Carbon on the zinc site in sphalerite (SZn) was studied in DD-RSH-CAM, where its distance from the C atom to its nearest neighbour, S (charge +2) equals 1.72 Å, its displacement of the C atom from the lattice site (charge +2) equals 0.65 Å, its distance from the C atom to its nearest neighbour, S (charge +1) equals 1.78 Å, its displacement of the C atom from the lattice site (charge +1) equals 0.60 Å, its distance from the C atom to its nearest neighbour, S (charge -1) equals 1.73 Å and its displacement of the C atom from the lattice site (charge -1) equals 1.65 Å.